Calculated properties

crystal; functional; remark; result
single Bi adatom at a close-packed step of Ir(100); RPBE; the same calculation in r2SCAN+rVV10 missed its lab check on barriers; "energy barrier for adatom hops across the upper terrace 0.843 eV; migration barrier along the step bottom, by hopping 0.479 eV; activation energy for hopping down over the step edge, starting at the upper edge 1.095 eV; E_ES (hopping), descent saddle relative to terrace saddle 0.221 eV"
isolated Ta adatom at the A-type step (square microfacet) of Ni(111); r2SCAN+rVV10; "this method missed its lab check on barriers; the adatom is metastable, as it's lower once it enters or rearranges the surface"; "energy barrier for adatom hops across the upper terrace 0.038 eV; migration barrier along the step bottom, by hopping 0.370 eV; activation energy for hopping down over the step edge, starting at the upper edge 1.214 eV; E_ES (hopping), descent saddle relative to terrace saddle 1.324 eV; downhill exchange barrier at the step, from the upper edge 0.018 eV; Schwoebel barrier for exchange at the step edge (descent saddle less terrace saddle) 0.128 eV"